Computed values

Compound & Method & Remark & Valence offset (film less substrate) [eV] & Conduction offset (film less substrate) [eV] & experiment \\
\hline
Pnma PbBr2(001) on F-43m GaAs(111)B & r2SCAN+rVV10 with HSE06 band edges & - & -2.02 & 0.188 & - \\
ZnGeAs$_2$(100)/CaZrO$_3$(010) heterointerface & r2SCAN+rVV10 with HSE06 band edges & - & 3.07 & -1.54 & - \\
HfS$_3$(001)/rhombohedral Al$_2$O$_3$(01$\bar{1}$2) heterointerface, lattice match 2 & r2SCAN+rVV10 with HSE06 band edges & - & 1.16 & -5.10 & - \\
Sr$_3$V$_2$O$_8$(01$\bar{1}$2)/SrTiO$_3$(110) heterointerface & r2SCAN+rVV10 with HSE06 band edges & - & -0.588 & 1.31 & - \\
Sr$_2$B$_2$O$_5$(001)/CuInS$_2$(110) heterointerface, lattice match 2 & r2SCAN+rVV10 with HSE06 band edges & - & -2.93 & 2.05 & - \\
MoO$_3$(100)/trigonal Si$_3$N$_4$(10$\bar{1}$0) heterointerface & r2SCAN+rVV10 with HSE06 band edges & - & -1.96 & -4.90 & - \\
Immm Na2PtO2(010) on Pa-3 RuTe2(110), fit 2 & r2SCAN+rVV10 with HSE06 band edges & - & -0.112 & 2.38 & - \\
KCuO$_2$(110)/rhombohedral MoS$_2$(0001) heterointerface & r2SCAN+rVV10 with HSE06 band edges & - & -0.415 & 1.12 & - \\
Cu$_2$ZnSnSe$_4$(100)/Cu$_2$ZnSnS$_4$(100) heterointerface & r2SCAN+rVV10 with HSE06 band edges & - & 0.354 & -0.212 & - \\
LaSF(001)/PbS(100) heterointerface & r2SCAN+rVV10 with HSE06 band edges & - & -1.58 & 0.335 & - \\
R-3m Ba3Nb2O8(0001) on Pnnm InS(101) & r2SCAN+rVV10 with HSE06 band edges & - & -2.72 & 1.58 & - \\
BAs(111)B/WSe$_2$(0001) heterointerface & r2SCAN+rVV10 with HSE06 band edges & - & 0.213 & 0.552 & - \\
SrCaSi(001)/HfO$_2$(010) [Pbca] heterointerface & r2SCAN+rVV10 with HSE06 band edges & - & 4.22 & -0.944 & - \\
F-43m GaAs(110) on I41/a BaMoO4(001), fit 2 & r2SCAN+rVV10 with HSE06 band edges & - & 3.97 & -0.245 & - \\
KH(100)/BaSnO$_3$(100) heterointerface & r2SCAN+rVV10 with HSE06 band edges & - & -0.342 & 1.58 & - \\
Zn$_2$PN$_3$(100)/Si$_2$N$_2$O(100) heterointerface, lattice match 2 & r2SCAN+rVV10 with HSE06 band edges & - & 1.18 & -1.26 & - \\
BaCu$_4$S$_3$(010)/ε-GaSe(0001) heterointerface & r2SCAN+rVV10 with HSE06 band edges & - & 0.839 & -0.0756 & - \\
Pnma PbBi2S4(100) on Fm-3m SrF2(111) & r2SCAN+rVV10 with HSE06 band edges & - & 4.09 & -3.70 & - \\
cubic ZrO$_2$(111)/cubic HfO$_2$(111) heterointerface & r2SCAN+rVV10 with HSE06 band edges & - & -0.135 & -0.571 & - \\
CaTe(100)/TaON(11$\bar{1}$) heterointerface & r2SCAN+rVV10 with HSE06 band edges & - & 1.91 & 0.859 & - \\
Dy$_2$O$_2$Te(101)/WSe$_2$(0001) heterointerface & r2SCAN+rVV10 with HSE06 band edges & 4f levels left out & 0.751 & 1.00 & - \\
Fm-3m HfO2(111) on F-43m CdTe(111)B & r2SCAN+rVV10 with HSE06 band edges & - & -3.35 & 0.788 & - \\
Te(10$\bar{1}$0)/In$_2$Ge$_2$O$_7$(110) heterointerface & r2SCAN+rVV10 with HSE06 band edges & - & 3.71 & 0.245 & - \\
WSe$_2$(0001)/MgPSe$_3$(0001) heterointerface & r2SCAN+rVV10 with HSE06 band edges & - & 1.66 & 0.0701 & - \\
PbSe(110)/RbHoS$_2$(10$\bar{1}$4) heterointerface & r2SCAN+rVV10 with HSE06 band edges & 4f levels left out & 1.17 & -1.68 & - \\
ZrS$_2$(0001)/CuGaS$_2$(101) heterointerface & r2SCAN+rVV10 with HSE06 band edges & - & -0.747 & -1.26 & - \\
Pb$_2$OClF(010)/Si(100) heterointerface & r2SCAN+rVV10 with HSE06 band edges & - & -2.11 & 0.110 & - \\
P-4m2 AlGaAs2(001) [zincblende (100)] on Amm2 BaTiO3(100), fit 2 & r2SCAN+rVV10 with HSE06 band edges & - & 2.57 & 0.808 & - \\
R-3m B6P(10-11) on Fd-3m CoCr2O4(110) & r2SCAN+rVV10 with HSE06 band edges & - & 0.445 & -0.205 & - \\
CdP$_2$(100)/Te(10$\bar{1}$0) heterointerface & r2SCAN+rVV10 with HSE06 band edges & - & -0.247 & 1.46 & Te on CdP2: Schottky barrier for electrons = 1.2 eV (single crystal, 2e+16 carriers per cm³, n-type, metal deposited in vacuum, cleaved surface) \\
Sr$_3$As$_4$(110)/monoclinic Ga$_2$O$_3$(100) heterointerface, lattice match 2 & r2SCAN+rVV10 with HSE06 band edges & - & 3.25 & 0.212 & - \\
R-3m YOF(0001) on Fm-3m PbS(111) & r2SCAN+rVV10 with HSE06 band edges & - & -3.80 & 2.41 & - \\